Simulation summary

With r2SCAN, we obtain for a neutral In vacancy in InRh4TiMg2 (space group P4/mmm, tetragonal) (32-atom simulation cell, with respect to the elemental phases) a defect formation energy of 3.93 eV.
Calculations on the (010) surface of K2PbSn2Se4 (space group C2/m) (8.3 Å film) with HSE06 yield an ionization potential of 4.27 eV.
Calculations on Pt substituting for Pd (next to 10 Cu and 2 Pd) in Pd5Cu7 (space group C2/m) (6.67% Pt) with PBEsol yield a density of states within about 0.4 eV of the Fermi level of 0.570 states/eV per atom.
With optB88-vdW, we obtain for a sheet of TaWS2Se2 (space group Cm) (3 layers) a density of states within about 0.2 eV of the Fermi level of 0.484 states/eV per atom.
Calculations on Ag4Au4Al (space group Cm) with HSE06 yield an energy of formation of -0.11 eV per atom.
With rev-vdW-DF2, we obtain for an isolated sheet of PtSn3S8 (space group R-3m, rhombohedral) (1 ML) a cleavage energy of 0.27 J/m².
Calculations on neutral interstitial Cu in AuLaO3 (space group P2_1/m, monoclinic) (30-atom simulation cell, with respect to the elemental phases) with r²SCAN+D4 (remark: doubtful: it includes the strain energy of another functional's geometry) yield a defect formation energy of 1.92 eV.
Calculations on Se on the S site (4-fold site) in lacunar spinel AlV4S8 (space group F-43m, cubic) (site fraction 1/16) with BLYP (remark: doubtful: it includes the strain energy of another functional's geometry) yield a substitution energy of -0.45 eV.
With LDA, we obtain for BiHfMg (100) (space group P4/nmm, tetragonal) (6.5 Å thick film) (remark: doubtful: it includes the strain energy of another functional's geometry) a surface energy of 1.25 J/m².
Calculations on Ge on the Pb site in a sheet of PbFAt (site fraction 1/8) with r2SCAN yield a substitution energy of 1.75 eV.
With r2SCAN, we obtain for CrMoC (11-20) (space group P3m1, trigonal) (5.9 Å thick film) (remark: doubtful) a work function of 4.03 eV.
Calculations on PtIrRu4W2 (space group Amm2, orthorhombic) with r2SCAN yield a mean distance from Pt to its 12 nearest neighbours of 2.729 Å.
With PBEsol, we obtain for Zr6Al2GaN3 (space group C2/m) an energy of formation of -1.18 eV per atom.
With LDA, we obtain for Ge on the As site (site 2 of 2) in a sheet of As2O3 (site fraction 1/8) an electron affinity of 5.12 eV.
With HSE06+D3(BJ), we obtain for Ta3Te2 (space group I4/mmm) a density of states within about 0.2 eV of the Fermi level of 0.406 states/eV per atom.
With MACE-MPA-0+D3(BJ) (machine-learned potential), we obtain for H on the O site (site 3 of 4) in Bi2SrO4 (space group C2/m, monoclinic) (site fraction 1/16) a substitution energy of 3.32 eV.